DFT results

P-4m2 InAlP₂ with 6.8×10²⁰ Ge atoms/cm³ occupying 6.25% of the Al positions, ordered alloy supercell, periodic charge-neutral doping, pristine r2SCAN lattice constants, SOC not included | r2SCAN (remark: not checked against measurements) | computed mean energy of the majority-spin Ge s level in the gap above the valence band edge 1.54 eV | computed bottom of the majority-spin Ge s level in the gap above the valence band edge 1.39 eV | computed upper edge of the majority-spin germanium s level in the band gap above the valence-band maximum 1.64 eV | filling of the majority-spin Ge s level in the gap 98 % | Ge site projection of the spin-majority Ge s-derived gap state 28 %